Computed values

According to optB86b-vdW, RbO3 [P21] has a density of states N(E) averaged over approximately E_F ± 0.2 eV of 0.883 states/eV per atom.
At the hybrid DFT (HSE06) level, TaNbSn [No. 107] shows a density of states N(E) averaged over approximately E_F ± 0.2 eV of 0.324 states/eV per atom and an average v_F of 5.871 10⁵ m/s.
According to HISS, LaPdCuZn [R3m] (-2.4% biaxial strain in the (11-20) plane) has a density of states N(E) averaged over approximately E_F ± 0.2 eV of 0.446 states/eV per atom, an average v_F of 6.307 10⁵ m/s and an average in-plane stress (tensile positive) of -3.269 GPa.
According to DFT (r2SCAN), ZrMoNbN3 [P3m1] has a density of states N(E) averaged over approximately E_F ± 0.2 eV of 0.504 states/eV per atom.
At the DFT (LDA) level, TiMo3 [Cmcm] (on the lattice of TiV3) shows a density of states N(E) averaged over approximately E_F ± 0.2 eV of 0.657 states/eV per atom.
According to rVV10, CdI2-type HfTe2 has a density of states N(E) averaged over approximately E_F ± 0.2 eV of 0.262 states/eV per atom and an average v_F of 3.851 10⁵ m/s.
According to DFT (r2SCAN), MgZrRuRh [No. 99] has a density of states N(E) averaged over approximately E_F ± 0.2 eV of 0.404 states/eV per atom, an average v_F of 5.695 10⁵ m/s, a Drude ħω_p (rms average over x, y and z) of 4.979 eV, a basal-plane Drude plasma energy ħω_p of 4.836 eV, a bare c-axis plasma frequency ω_p,c of 5.252 eV and a mean ρ_0 × λ over crystal directions of 12.80 10⁻¹⁶ Ω m².
At the revTPSS level, InB2P2Sb [P3m1] shows a density of states N(E) averaged over approximately E_F ± 0.2 eV of 0.179 states/eV per atom.
According to DFT (LDA), Ga2N [No. 186] has a density of states N(E) averaged over approximately E_F ± 0.2 eV of 0.148 states/eV per atom.
According to HSE12s+SOC, Y3Au2Ga [No. 123] ([100] axis strained uniaxially by +0.75%) has a density of states N(E) averaged over approximately E_F ± 0.2 eV of 0.462 states/eV per atom, an E(ε) − E(0) of 0.430 meV per atom and a tension-positive uniaxial stress of 0.624 GPa.
According to DFT-PBEsol, Bi2AsN [No. 123] has a density of states N(E) averaged over approximately E_F ± 0.2 eV of 0.229 states/eV per atom, an arithmetic mean of the Voigt and Reuss shear moduli of 45.74 GPa, a Hill Young's modulus E_H of 117.0 GPa, an elastic tensor component C11 of 147.5 GPa, an elastic tensor component C12 of 83.90 GPa and an elastic tensor component C13 of 31.95 GPa.
According to hybrid DFT (HSE06), TiTaN [No. 129] has a density of states N(E) averaged over approximately E_F ± 0.2 eV of 0.308 states/eV per atom.